First-principles data

| Crystal | System | Theory | Remark | Transition level above the valence band top at -2% biaxial strain in the (001) plane (+2/0) [eV] |
|---|---|---|---|---|
| α-gallium(III) nitride | defect pair of an aluminum-for-gallium substitution and a fluorine-for-nitrogen substitution, lowest-energy configuration for each charge state | DFT-HSE06 | its two charges lie on unlike sites or axes; it may have changed its form; not checked against measurements | 2.321 |